First-principles data

InGaO3 (#161), under biaxial strain of -1% in the (10-10) plane | PBEsol | energy relative to the unstrained cell: 2.106 meV/atom | mean in-plane stress, positive in tension: -2.785 GPa
MgCd2Te3 (#156), in the unit cell of MgZn2Te3 | PBEsol | calculated band gap: 1.36 eV
W2MoSi6 (#21), under biaxial strain of -2.4% in the (010) plane | LDA | volume: 12.7 Å³ per atom
YSi2NbO8 (#82) | PBE | calculated band gap: 2.70 eV
Ta2NbCo9 (#160) | PBEsol | calculated band gap: 0.00 eV
defect chalcopyrite cadmium indium telluride (#82), uniaxial [001] strain of +1.6% | PBE | hole mass (harmonic mean over directions): 0.182 m_e
Mo2CoPtSi2 (#166) | PBEsol | formation energy: 0.13 eV per atom
CsCl-type TlBr (Pm-3m) | LDA (remark: without LO-TO splitting) | highest zone-center phonon frequency: 47 cm⁻¹ [experiment: zone-centre TO phonon 43 cm⁻¹ (table mostly at 300 K)]